DFT results

- PrLiO2(11-1) surface (space group P2_1/c), against: Si: band alignment in G0W0 (on r²SCAN's bands) (remark: about 0.4 eV less on a face of like energy; 4f levels left out) barrier for electrons from silicon by G0W0 at the most stable face 4.88 eV